First-principles data

LaGaPoO₆ (P-31c)
functional: r²SCAN
calculated min. direct gap (incl. SOC): 2.52 eV

Na₂AgNpO₆ (C2/m)
functional: r²SCAN
remark: Its Ag is formally divalent, but has no moment here. Opposed spins weren't tried, and may lie lower and have a far wider gap, so this state and its values may be false
calculated min. direct gap (incl. SOC): 0.74 eV

Rb2CeI4Cl2 (C2/m)
functional: r2SCAN+rVV10
calculated min. direct gap (incl. SOC): 0.87 eV

LiInSn₂Br₆ (R3)
functional: r2SCAN+rVV10
calculated min. direct gap (incl. SOC): 1.89 eV